Computed values

According to r²SCAN+SOC, electrons in Ba3Y2WO9 [P-3m1] has a peak τ-scaled power factor σS²/τ at 300 K of 24 ×10¹⁰ W/(m K² s), a peak τ-scaled power factor σS²/τ at 600 K of 36 ×10¹⁰ W/(m K² s) and a peak τ-scaled power factor σS²/τ at 900 K of 39 ×10¹⁰ W/(m K² s).

At the HSE06+SOC level, hole transport in triclinic C6H6N4O3Pb [P-1] shows a peak τ-scaled power factor σS²/τ at 300 K of 8.7 ×10¹⁰ W/(m K² s), a peak τ-scaled power factor σS²/τ at 600 K of 9.0 ×10¹⁰ W/(m K² s) and a peak τ-scaled power factor σS²/τ at 900 K of 9.5 ×10¹⁰ W/(m K² s).

At the r²SCAN+SOC level, negative charge carriers (e⁻) in hexagonal CaMg2(SO4)3 [P6_3/m] shows a peak τ-scaled power factor σS²/τ at 300 K of 3.3 ×10¹⁰ W/(m K² s), a peak τ-scaled power factor σS²/τ at 600 K of 8.5 ×10¹⁰ W/(m K² s) and a peak τ-scaled power factor σS²/τ at 900 K of 13 ×10¹⁰ W/(m K² s).

At the r²SCAN+SOC level, negative charge carriers (e⁻) in monoclinic CaSc2Se4 [P2/m] (remark: The undoped crystal's own electrons and holes change the coefficient by 10 μV/K or more up to 10¹⁸ per cm³ at 900 K, and the second set's often at heavier doping and lower temperature too. Those values hang on the gap, and on giving electrons and holes the same relaxation time. r2SCAN usually makes a gap too narrow. HSE06 gives these bands a gap of 1.42 eV) shows a peak τ-scaled power factor σS²/τ at 300 K of 7.7 ×10¹⁰ W/(m K² s), a peak τ-scaled power factor σS²/τ at 600 K of 24 ×10¹⁰ W/(m K² s) and a peak τ-scaled power factor σS²/τ at 900 K of 45 ×10¹⁰ W/(m K² s).